Crystal; Space group; Case; Method; Remark; Result
YFe2B2; I4/mmm; -; DFT (r2SCAN); -; net magnetic moment μ 0.42 μB per atom
AlLiF4; -; (110)-oriented film, ~9 Å thick, outermost F replaced by H; HSE06@PBE; -; valence band maximum below the vacuum level 8.64 eV
rhombohedral CuAgMg2Sb2; No. 160; neutral interstitial lithium, 24 atoms per supercell; PBE+D3; -; mean density of states in a window of roughly ±0.4 eV centred on EF 0.193 states/eV per atom
rhombohedral Ga3In3PAs5; No. 146; neutral arsenic antisite on the gallium site, 24-atom simulation cell, with respect to the elemental phases; DFT-PBEsol; -; defect formation enthalpy ΔHf 1.73 eV
monoclinic WTi2Si5Ge; No. 5; -; DFT (r2SCAN); -; cell volume per atom 14.0 Å³ per atom
tetragonal In2PAs; No. 122; -; DFT (r2SCAN); -; theoretical VBM–CBM gap 0.54 eV
NaNO2; Imm2; (100) surface, 3.5 Å film; DFT-PBEsol; -; electron affinity (EA) 2.91 eV
orthorhombic ZnMg3Se4; No. 65; -; DFT-PBEsol; -; theoretical VBM–CBM gap 0.37 eV
LiAgF2; I-42d; (110) surface, 5.5 Å film; HSE06@PBE; -; electron affinity (EA) 3.65 eV
rhombohedral MoSiC2; No. 160; -; DFT-PBEsol; doubtful: the average over energy may be far from the value at the Fermi level itself, and can even change the other way; mean density of states in a window of roughly ±0.4 eV centred on EF 0.486 states/eV per atom
(11-20)-oriented rhombohedral NbTiCN surface; No. 160; 4.6 Å thick; DFT-PBE; -; "mean distance to the closest neighbouring atom 2.090 Å; slab thickness between the outermost nuclei 3.186 Å; closest atom–atom distance 2.034 Å"
trigonal AlBN2; No. 156; aluminum-site iron, -1.6% (0001) epitaxial strain, dopant fraction 1/9; SevenNet-0 (machine-learned potential); -; substitution energy 3.32 eV
monoclinic Bi3SbTe6; No. 6; nanosheet, 2L; PBE+D3(BJ); doubtful; valence band maximum below the vacuum level 4.91 eV
hexagonal MoTaN2; No. 187; tantalum-site titanium, 1 out of 9; DFT-PBE; -; mean density of states in a window of roughly ±0.4 eV centred on EF 0.402 states/eV per atom
Ga3As2P; I-4m2; neutral As-on-P antisite, 30-atom cell, from the pure elements; DFT (LDA); doubtful: it includes the strain energy of another functional's geometry; defect formation enthalpy ΔHf 0.10 eV
TiLiO2; -; (001)-oriented film, thickness ≈ 8 Å; WC; -; work function Φ 2.50 eV
monoclinic NbTi2Zr2N5; No. 12; -; MACE-MPA-0 (machine-learned potential); without LO-TO splitting; ω_max(Γ) 532 cm⁻¹
rhombohedral FeBiO3; -; neutral missing oxygen atom, 30 atoms per supercell; DFT (r2SCAN); -; "total spin moment ms of the cell 0.000 μ_B; maximum local spin moment 3.756 μ_B"
FeB-type TiSi; Pnma; (100) surface, 12.9 Å film; DFT-PBEsol; -; specific surface energy 2.61 J/m^2
rutile GeO2; -; germanium-site antimony, 1 out of 8; DFT-PBEsol; doubtful; avg. dopant–NN distance (6 neighbors) 2.006 Å
thenardite (Na2SO4); No. 70; (001) surface, 9.3 Å thick; WC; -; theoretical lowest direct band-gap energy E_dir 5.028 eV
(001)-oriented tetragonal NbTi2N3 surface; No. 139; 19.2 Å thick; rVV10; -; work function Φ 3.45 eV
(10-10)-oriented hexagonal ZrSiC2 surface; No. 186; 11.5 Å thick; DFT-PBEsol; -; valence band maximum below the vacuum level 3.11 eV
(010)-oriented orthorhombic Si2N2O surface; No. 36; 5.5 Å thick; PBE+D4; -; valence band maximum below the vacuum level 6.39 eV
monoclinic Li3NaGe8N12; No. 8; -; DFT-PBEsol; doubtful; harmonic mean of the directional hole effective masses 3.014 m_0
trigonal Sc5YN6; No. 164; -; DFT-PBE; -; mean density of states in a window of roughly ±0.4 eV centred on EF 0.036 states/eV per atom
(010)-oriented monoclinic Pd7Se2 surface; No. 14; 10.7 Å thick; DFT-PBEsol; -; work function Φ 4.86 eV
orthorhombic SnGe3; No. 31; neutral missing germanium atom (site 5 of 6), 32 atoms per supercell; DFT (r2SCAN); -; "average outward movement of the atoms coordinating the defect site -0.267 Å; maximum host-atom displacement Δr_max 0.377 Å"
orthorhombic Sb2Te3; No. 62; nanosheet, 2L; DFT (LDA); -; harmonic mean of the directional hole effective masses 0.593 m_0
rhombohedral AlGaAsSb; No. 160; arsenic-site germanium, at a (0001) biaxial strain of +2% (ordered structure's axes), site fraction 1/7; PW91; -; substitution energy 1.19 eV
monoclinic Hg2Mg2SeTe3; No. 6; -; DFT-PBE; doubtful: the gap is so narrow that the bands may be crossed or inverted; theoretical VBM–CBM gap 0.07 eV
(10-10)-oriented rhombohedral CoRh surface; No. 166; 5.3 Å thick; DFT-PBEsol; -; net magnetic moment μ 1.32 μB per atom